{"formula": "La6Pt5Au", "sg": "C2/m", "xc": "r2SCAN", "mean Bader charge (La) [e]": 1.56, "mean Bader charge (Pt) [e]": -1.62, "mean Bader charge (Au) [e]": -1.25}
{"formula": "hexagonal Mg14CoSn", "sg": "P-6m2", "xc": "r2SCAN", "energy of formation [eV per atom]": 0.04}
{"formula": "monoclinic tricobalt tellurate", "sg": "C2/c", "xc": "r²SCAN+U", "Curie Weiss temperature [K]": -39}
{"formula": "tetragonal V2Ni6Cu", "sg": "P4_2/mnm", "xc": "r2SCAN", "mean interband ε2 from 800 to 2500 nm": 52}
{"formula": "Zr4PtAl", "sg": "I422", "xc": "r2SCAN", "shear modulus [GPa]": 21.9, "Young's modulus [GPa]": 62.0, "Poisson ratio": 0.42, "density [g/cm³]": 7.93, "hydrostatic bulk modulus [GPa]": 125, "universal anisotropy index": 2.4}
{"formula": "Cu2GeF6", "sg": "P42/mnm", "xc": "r2SCAN", "mean Bader charge (Cu) [e]": 0.87, "mean Bader charge (Ge) [e]": 2.75, "mean Bader charge (F) [e]": -0.75}
{"formula": "monoclinic Ag2Sc2GeO6", "sg": "C2/m", "xc": "r2SCAN", "bulk over shear modulus": 3.06, "longitudinal sound speed [km/s]": 5.34, "transverse sound speed [km/s]": 2.55, "mean sound speed [km/s]": 2.87, "Debye temperature [K]": 354, "minimum lattice thermal conductivity [W/(m K)]": 1.0}
{"formula": "rhombohedral Mg2Cu9In", "sg": "R-3m", "xc": "r2SCAN", "volume [Å³ per atom]": 13.9}
{"formula": "ZnIn3Ga3Ge2", "sg": "P-62m", "xc": "r2SCAN", "electrons per atom (filled shells, Zn 3d)": 9.9, "band centre from the Fermi level (filled shells, Zn 3d) [eV]": -7.81, "electrons per atom (filled shells, In 5s)": 1.3, "band centre from the Fermi level (filled shells, In 5s) [eV]": -4.37, "electrons per atom (filled shells, In 5p)": 1.6, "band centre from the Fermi level (filled shells, In 5p) [eV]": -4.37}
{"formula": "orthorhombic (NO)(BrOF4)", "sg": "Pnma", "xc": "r²SCAN+rVV10 shifted to the HSE06 gap", "refractive index at 589 nm (along a)": 1.79, "refractive index at 589 nm (along b)": 1.90, "refractive index at 589 nm (along c)": 1.86}
{"formula": "Cs2BaCu2F7", "sg": "I4/mmm", "xc": "HSE06", "calculated band gap [eV]": 0.56}
{"formula": "FrYCdS3", "sg": "Cmcm", "xc": "r²SCAN+rVV10", "electrons per atom (filled shells, Y 4d)": 1.8, "electrons per atom (filled shells, Cd 4d)": 10, "band centre from the valence band top (filled shells, Cd 4d) [eV]": -7.70, "electrons per atom (filled shells, S 3p)": 5.0, "band centre from the valence band top (filled shells, S 3p) [eV]": -1.51}
{"formula": "Na3Tl3PuI8", "sg": "R-3m", "xc": "r²SCAN+U", "net moment [μB per atom]": 0.40}
{"formula": "orthorhombic Ni3Ge2", "sg": "Pmma", "xc": "r2SCAN", "remark": "metallic, and in good metals electrons carry most of the heat", "electronic thermal conductivity by Wiedemann Franz at 300 K [W/(m K)]": 30, "bulk over shear modulus": 2.12, "longitudinal sound speed [km/s]": 5.79, "transverse sound speed [km/s]": 3.12, "mean sound speed [km/s]": 3.48, "Debye temperature [K]": 446, "minimum lattice thermal conductivity [W/(m K)]": 1.2}
{"formula": "monoclinic Ca8PtIn2", "sg": "C2/m", "xc": "r2SCAN", "reflectance (450 nm) [%]": 50, "reflectance (550 nm) [%]": 54, "reflectance (633 nm) [%]": 58, "reflectance (650 nm) [%]": 58}
{"formula": "monoclinic CrAs4", "sg": "C2/c", "xc": "r2SCAN", "elastic constant (C44) [GPa]": 28.3, "elastic constant (C55) [GPa]": 44.7, "elastic constant (C66) [GPa]": 72.2, "elastic constant (C15) [GPa]": 3.2, "elastic constant (C25) [GPa]": -4.7, "elastic constant (C35) [GPa]": 16.2}